formula  symmetry  theory  V/N [Å³ per atom]
MgCo16Ru47  Cm  r²SCAN  12.8